* Mg7CuPb4 (space group Imm2), close pair: GGA-PBEsol shortest Cu–Cu distance 4.283 angstrom
* Mg2CuPt11Ga2 (space group Cm), close pair: r²SCAN shortest Cu–Cu distance 2.724 angstrom